Q: What does RPBE-D3//r2SCAN+rVV10 give for Ta(NMe2)5 adsorbed on fluorinated bixbyite In2O3(111), with 3.4 bridging F per nm² (not dissociated, surface concentration 0.56E14 cm-2) (remark: not checked against measurements; a bond of the surface opens)?
A: The energy of adsorption, negative when adsorption is favorable is -1.30 eV.

Q: What does ωB97M-V//r2SCAN+rVV10 give for MeOH adsorbed on α-cristobalite SiO2(101) with 4.9 Si-H per nm² (not dissociated, surface concentration 0.61E14 cm-2) (remark: not checked against measurements)?
A: The energy of adsorption, negative when adsorption is favorable is -0.34 eV.

Task: estimate the r2SCAN+rVV10 result for MoO2Cl2 on the bare GaSb(110) surface (not dissociated, surface concentration 0.63E14 cm-2) (remark: this method missed its lab check).
Answer: energy of adsorption, negative when adsorption is favorable -1.30 eV

Task: estimate the r2SCAN+rVV10 result for CF2 on the hydrogen-terminated diamond (111) surface (one H per top-layer C atom) (not dissociated, surface concentration 1.14E14 cm-2) (remark: not checked against measurements).
Answer: energy of adsorption, negative when adsorption is favorable -0.17 eV

Q: What does r2SCAN+rVV10 give for BF3 on Si(111) whose top Si atoms each carry one Cl (not dissociated, surface concentration 0.87E14 cm-2) (remark: not checked against measurements)?
A: The energy of adsorption, negative when adsorption is favorable is -0.19 eV.

Q: What does ωB97M-V//r2SCAN+rVV10 give for InMe3 adsorbed on hydroxylated α-Al2O3(0001), with 5.1 terminal OH and 5.1 bridging OH per nm² (not dissociated, surface concentration 0.73E14 cm-2) (remark: not checked against measurements; partly dissociated, with a bond stretched by over 18%; a bond of the surface opens)?
A: The energy of adsorption, negative when adsorption is favorable is -0.98 eV.

Q: What does RPBE-D3//r2SCAN+rVV10 give for CoCp(CO)2 adsorbed on bare rutile TiO2(110) (not dissociated, surface concentration 0.87E14 cm-2) (remark: not checked against measurements; depends on the slab's thickness)?
A: The energy of adsorption, negative when adsorption is favorable is -0.90 eV.

Q: What does rev-vdW-DF2 give for Al(C2H5)3* on Al3Ta(110) (Al-terminated) with 7.2 Cl per nm² pre-adsorbed (1.4 nm² of surface per periodic cell) (remark: this method missed its lab check on clean surfaces; the surface itself rearranges; the layer rearranges into a lower form than its reference; may include a further rebuilding of the surface)?
A: The Ead (negative = bound) is -0.82 eV.

Task: estimate the r2SCAN+rVV10//rev-vdW-DF2 result for N2H4 adsorbed on Ru(10-15) precovered with 1.2 chd per nm² (1.69 nm² cell, chd: 1,3-cyclohexadiene) (remark: the same calculation in rev-vdW-DF2 missed its lab check on clean surfaces).
Answer: Ead (negative = bound) -1.78 eV

Q: What does RPBE//rev-vdW-DF2 give for Ir(EtCp)(cod) adsorbed on Ir(211) precovered with 7.7 NH per nm² (1.82 nm² cell, cod: 1,5-cyclooctadiene) (remark: the same calculation in rev-vdW-DF2 missed its lab check on clean surfaces; an adsorbed state may be short-lived)?
A: The Ead (negative = bound) is 0.58 eV.

Task: estimate the rev-vdW-DF2//r2SCAN+rVV10 result for HCOOH adsorbed on fluorinated rutile SnO2(110), with 4.7 terminal F and 4.7 bridging F per nm² (coverage 0.78 per nm², intact) (remark: not checked against measurements; depends on the slab's thickness).
Answer: energy of adsorption, negative when adsorption is favorable -0.54 eV

Q: What does optB88-vdW//rev-vdW-DF2 give for CH3 adsorbed on Si-terminated C54-TiSi2(111) precovered with 3.9 (Cp) per nm² (1.82 nm² of surface per periodic cell) (remark: the same calculation in rev-vdW-DF2 missed its lab check on clean surfaces; the layer has a lower arrangement that the search missed)?
A: The Ead (negative = bound) is -1.92 eV.

Q: What does ωB97M-V//r2SCAN+rVV10 give for atomic N adsorbed on GaAs(100)-(2×2), ending in As-S pairs (coverage 0.78 per nm²) (remark: not checked against measurements)?
A: The energy of adsorption, negative when adsorption is favorable is -3.88 eV and the ΔE_ads relative to ½ N2(g) is 1.12 eV.

Q: What does rev-vdW-DF2//r2SCAN+rVV10 give for ZrCl4 on AlN(10-10) with full OH coverage of the top Al atoms and full H coverage of the top N atoms (one per atom) (not dissociated, surface concentration 1.08E14 cm-2) (remark: not checked against measurements; the surface is metastable, as it has a lower form)?
A: The energy of adsorption, negative when adsorption is favorable is -2.03 eV.

Q: What does vdW-DF2 give for PH3 adsorbed on the clean Ag(111) surface (not dissociated, surface concentration 0.87E14 cm-2) (remark: the same calculation in r2SCAN+rVV10 missed its lab check)?
A: The energy of adsorption, negative when adsorption is favorable is -0.28 eV.

Task: estimate the r2SCAN+rVV10//rev-vdW-DF2 result for CoCl2* on CoSi2(111) (Si-terminated) with 5.4 Co per nm² pre-adsorbed (1.12 nm² of surface per periodic cell) (remark: the same calculation in rev-vdW-DF2 missed its lab check on clean surfaces).
Answer: Ead (negative = bound) -3.84 eV and weakening of adsorption relative to the clean surface (positive if weaker) -0.85 eV